the dissociation of adsorbed CHC into adsorbed C2 and H on Rh(100) was studied in harmonic transition-state theory on optB88-vdW//rev-vdW-DF2 (remark: the same calculation in rev-vdW-DF2 missed its lab check on barriers), where its log10 of the rate constant of the forward reaction in s⁻¹ at 200 °C equals -1.4, its log10 of the rate constant of the forward reaction in s⁻¹ at 300 °C equals 1.1, its log10 of the rate constant of the forward reaction in s⁻¹ at 400 °C equals 3.0 and its lg(k_rev/s⁻¹) at 300 °C, site-normalised, unit coverages equals 6.8. Within harmonic transition-state theory on optB88-vdW//rev-vdW-DF2, the reaction Ir(MeCp)(cod)* + O* → Ir(cyclo[CCH2CH2CHCHCH2CH2CH])(MeCp)* + OH* on Ir(100) (cod: 1,5-cyclooctadiene) (remark: the same calculation in rev-vdW-DF2 missed its lab check on barriers; a lower path, on which other bonds change too, may exist) is found to have a log10 of the forward rate constant in s⁻¹ at 200 °C, per site at unit coverages of 7.6, a log10 of the forward rate constant in s⁻¹ at 300 °C, per site at unit coverages of 8.5 and a log10 of the forward rate constant in s⁻¹ at 400 °C, per site at unit coverages of 9.2. Within harmonic transition-state theory on r2SCAN+rVV10//rev-vdW-DF2, the reaction Ru(cymene)(chd)* + O* → Ru(cyclo[C(CH(CH2)(CH3))CHCHC(CH3)CHCH])(chd)* + OH* on Ru(10-15) precovered with 5.9 O per nm² (1.69 nm² cell, chd: 1,3-cyclohexadiene, cymene: p-cymene) (remark: the same calculation in rev-vdW-DF2 missed its lab check on clean surfaces' barriers; the layer rearranges into a higher form than its reference, and a lower one may exist; an adsorbate's ring lies on the surface, and has nearly left its metal; an adsorbed state may be short-lived; it may split as it lands; the barrier may be far too high, as the path may not begin at the reactant's lowest pose; the search may have missed a lower arrangement of the layer; may be too fast, as any rise to the separated fragments isn't counted) is found to have a log10 of the forward rate constant in s⁻¹ at 200 °C, per site at unit coverages of -4.2, a log10 of the forward rate constant in s⁻¹ at 300 °C, per site at unit coverages of -1.3 and a log10 of the forward rate constant in s⁻¹ at 400 °C, per site at unit coverages of 0.8.